DFT results

* V6Mo3ZnRu2 [Immm]: r2SCAN meta-GGA formation enthalpy -0.21 eV/atom
* AlPt2Sc3 [Immm], -3% biaxial strain in the (001) plane: HSE06 hybrid DFT computed Eg 0.00 eV
* ordered AuIn0.5Al1.5 [P-4m2]: DFT (PBEsol) formation enthalpy -0.36 eV/atom
* GaNiSc [P63/mmc]: PET-OMat-S (machine-learned potential) lowest zone-centre optic mode frequency (negative when imaginary) 80.24 1/cm
* CaSn2 [P-3m1]: HISS computed Eg 0.00 eV
* As2EuMg2 [P-3m1], -0.5% biaxial strain in the (0001) plane: DFT (PBEsol) average volume per atom 23.2 Å3/atom
* AuPd3 [Pmm2]: HSE06 hybrid DFT (remark: doubtful: it includes the strain energy of another functional's geometry) formation enthalpy -0.03 eV/atom
* BaK2O4Pt [I-4m2]: HSE03 (remark: doubtful) computed Eg^dir 0.362 eV